BaTiO<sub>3</sub>-based perovskite alloy with 2 Ca on the Ba sublattice and 2 Hf on the Ti sublattice per 8 formula units, stress-free SQS, one configuration, sp. gr. Cm, pseudocubic c ≥ b ≥ a | PBEsol on r2SCAN+rVV10 geometries (remark: not checked against measurements) | mean Born effective charge of Ca along a: 2.57 e | mean Born effective charge of Ca along b: 2.57 e | mean Born effective charge of Ca along c: 2.54 e | mean Born effective charge of Ba along a: 2.74 e | mean Born effective charge of Ba along b: 2.74 e | mean Born effective charge of Ba along c: 2.84 e
perovskite CaTiO3 with 6 Sr for Ca and 6 Zr for Ti in 8 formula units, one quasi-random cell, stress-free, space group P1, pseudocubic axes a ≤ b ≤ c | PBEsol on r2SCAN+rVV10 geometries (remark: not checked against measurements) | mean Born effective charge of Ca along a: 2.51 e | mean Born effective charge of Ca along b: 2.50 e | mean Born effective charge of Ca along c: 2.50 e | mean Born effective charge of Sr along a: 2.47 e | mean Born effective charge of Sr along b: 2.49 e | mean Born effective charge of Sr along c: 2.58 e